DFT results

When the neutral silicon vacancy (VSi) in MgCdSi2P4 (I-4) (site 2b at 0 0 0.5, Si-rich) is calculated with DFT (r2SCAN) (remark: ends as P on Si's site beside a vacancy of P), the defect formation energy is 2.94 eV.